Crystal	System	Functional	Remark	Estimated residual outward kinetic energy of Mg after escape, for a recoil energy of 11.14 eV [eV]	Estimated residual outward kinetic energy of Mg after escape, for a recoil energy of 14.07 eV [eV]
MgO(100) with each replaced O exchanged for 2 Cl, 2.8 per nm², starting from the bare surface	recoil ejection of Mg from the surface, Mg pushed directly away from the surface along its normal, 1 Mg-O and 3 Mg-Cl bonds holding it, 0.40 Å beneath the uppermost atom, 1.41 nm² cell at 0 K	r2SCAN molecular dynamics	not checked against measurements	0.54	3.58